GaN, tungsten replacing gallium, charge +2, spin 1/2, about Cs symmetry, nucleus: Ga with 4 N at 1.92 to 2.03 Å, 3.27 Å from the atom with the most spin, mean of 2 alike
functional: HSE
remark: the isotropic part lacks core polarization
isotropic ⁶⁹Ga hyperfine coupling a: 39.1 MHz
axial ⁶⁹Ga hyperfine coupling b (A∥ = a + 2b): 2.27 MHz

beta-Ga2O3 (C2/m), In on Ga's site next to a vacancy of Ga, charge -2, spin 1/2, on the Ga site with 4 O at a mean 1.84 Å and the Ga site with 6 O at a mean 2.00 Å, about Cs symmetry, nucleus: Ga with 6 O at 1.87 to 2.19 Å, part of the defect, 6.53 Å from the atom with the most spin
functional: PBEsol on HSE06 geometries
remark: the isotropic part lacks core polarization
isotropic ⁶⁹Ga hyperfine coupling a: -4.96 MHz
axial ⁶⁹Ga hyperfine coupling b (A∥ = a + 2b): 0.14 MHz